DFT results

## trigonal Ti3HfC2 (P-3m1)
r2SCAN results
cell parameter a: 6.228 Å
c: 5.040 Å

## cubic Sn7Ru3 (Im-3m), palladium replacing ruthenium, site fraction 1/12
r2SCAN results
theoretical energy of the lowest unoccupied state relative to the highest occupied state: 0.000 eV

## Nb2FePtSn2 (I-42d)
MACE-MPA-0 (machine-learned potential) results
B0: 174 GPa

## δ′-Ti2N (I41/amd), Nb substituting for Ti, 5% Nb
PBEsol results
D(E) averaged from about 0.4 eV below to about 0.4 eV above EF: 0.476 states/eV per atom

## CuFe2Zr3, (110) slab, approximately 9 Å thick, with Zn on the outermost Cu sites
HSE06 results
theoretical E_gap: 0.00 eV

## AuSn, (110) slab, approximately 15 Å thick, with Al on the outermost Sn sites
LDA results
D(E) averaged from about 0.2 eV below to about 0.2 eV above EF: 0.439 states/eV per atom

## hexagonal Al6Ag4Ca (P-6m2), cadmium replacing silver (9-fold site), site fraction 1/12
vdW-DF-C09 results
remark: doubtful: it includes the strain energy of another functional's geometry
ΔE_sub: 0.90 eV

## orthorhombic CaSr2Se3 (Cmcm)
LDA results
remark: doubtful: it includes the strain energy of another functional's geometry
alloy formation enthalpy from the P63/mmc parent compounds CaSe and SrSe: 10.88 meV per atom